DFT results

ScRhZn (space group Cmcm, orthorhombic)
functional: DFT-r2SCAN
Sc 3d PDOS at EF (states/eV/Sc atom): 0.77
Rh 4d PDOS at EF (states/eV/Rh atom): 0.27
Zn 3d PDOS at EF (states/eV/Zn atom): 0.014

PdAu₈Al₆ (space group R3̄, rhombohedral)
functional: DFT-r2SCAN
Pd 4d PDOS at EF (states/eV/Pd atom): 0.24
Au 5d PDOS at EF (states/eV/Au atom): 0.099
Al 3p PDOS at EF (states/eV/Al atom): 0.36

SrSc₂Pd₉ (space group R3̄m, rhombohedral)
functional: DFT-r2SCAN
Sr 4d PDOS at EF (states/eV/Sr atom): 0.29
Sc 3d PDOS at EF (states/eV/Sc atom): 0.50
Pd 4d PDOS at EF (states/eV/Pd atom): 0.69

Hf₅Rh₆Pd (space group Immm, orthorhombic)
functional: DFT-r2SCAN
Hf 5d PDOS at EF (states/eV/Hf atom): 0.45
Rh 4d PDOS at EF (states/eV/Rh atom): 0.31
Pd 4d PDOS at EF (states/eV/Pd atom): 0.23

DyAu2In (space group Fm-3m)
functional: DFT-r2SCAN
Dy 5d PDOS at EF (states/eV/Dy atom): 0.65
Au 5d PDOS at EF (states/eV/Au atom): 0.084
In 5s PDOS at EF (states/eV/In atom): 0.035
In 5p PDOS at EF (states/eV/In atom): 0.45

Cs₂CaPd₃F₁₂ (space group R3̄m, rhombohedral)
functional: DFT-r2SCAN
Ca 3d PDOS at EF (states/eV/Ca atom): 0.005
Pd 4d PDOS at EF (states/eV/Pd atom): 0.19
F 2p PDOS at EF (states/eV/F atom): 0.032

gamma-brass Au₅Zn₈
functional: DFT-r2SCAN
Au 5d PDOS at EF (states/eV/Au atom): 0.029
Zn 3d PDOS at EF (states/eV/Zn atom): 0.002

HfNi₂Ga₅ (space group I4/mmm, tetragonal)
functional: DFT-r2SCAN
Hf 5d PDOS at EF (states/eV/Hf atom): 0.53
Ni 3d PDOS at EF (states/eV/Ni atom): 0.45
Ga 4s PDOS at EF (states/eV/Ga atom): 0.027
Ga 4p PDOS at EF (states/eV/Ga atom): 0.15

Ca₃Rh₂Pd₂As₄ (space group P3̄m1, trigonal)
functional: DFT-r2SCAN
Ca 3d PDOS at EF (states/eV/Ca atom): 0.21
Rh 4d PDOS at EF (states/eV/Rh atom): 0.87
Pd 4d PDOS at EF (states/eV/Pd atom): 0.36
As 4s PDOS at EF (states/eV/As atom): 0.030
As 4p PDOS at EF (states/eV/As atom): 0.52

Ca₃ScAl₈ (space group R3m, rhombohedral)
functional: DFT-r2SCAN
Ca 3d PDOS at EF (states/eV/Ca atom): 0.38
Sc 3d PDOS at EF (states/eV/Sc atom): 0.98
Al 3p PDOS at EF (states/eV/Al atom): 0.28

BaBePuN3 (space group P21/m)
functional: DFT-r2SCAN
Ba 5d PDOS at EF (states/eV/Ba atom): 0.030
Pu 6d PDOS at EF (states/eV/Pu atom): 0.038
Pu 5f PDOS at EF (states/eV/Pu atom): 0.58
N 2p PDOS at EF (states/eV/N atom): 0.065

Zr2Sb (space group P-62m)
functional: DFT-r2SCAN
Zr 4d PDOS at EF (states/eV/Zr atom): 1.34
Sb 5s PDOS at EF (states/eV/Sb atom): 0.010
Sb 5p PDOS at EF (states/eV/Sb atom): 0.13

Mg₂AlGe (space group P2₁/m, monoclinic)
functional: DFT-r2SCAN
Al 3p PDOS at EF (states/eV/Al atom): 0.30
Ge 4s PDOS at EF (states/eV/Ge atom): 0.022
Ge 4p PDOS at EF (states/eV/Ge atom): 0.21

LuPt₂Si₂ (space group I4/mmm, tetragonal)
functional: DFT-r2SCAN
Lu 5d PDOS at EF (states/eV/Lu atom): 0.62
Lu 4f PDOS at EF (states/eV/Lu atom): 0.002
Pt 5d PDOS at EF (states/eV/Pt atom): 0.49
Si 3p PDOS at EF (states/eV/Si atom): 0.33

BiMg₂O₄ (space group C2/m, monoclinic)
functional: DFT-r2SCAN
Bi 6s PDOS at EF (states/eV/Bi atom): 0.31
Bi 6p PDOS at EF (states/eV/Bi atom): 0.006
O 2p PDOS at EF (states/eV/O atom): 0.21

BaPtAuSn2 (space group P4/nmm)
functional: DFT-r2SCAN
Ba 5d PDOS at EF (states/eV/Ba atom): 0.53
Pt 5d PDOS at EF (states/eV/Pt atom): 0.24
Au 5d PDOS at EF (states/eV/Au atom): 0.11
Sn 5s PDOS at EF (states/eV/Sn atom): 0.045
Sn 5p PDOS at EF (states/eV/Sn atom): 0.55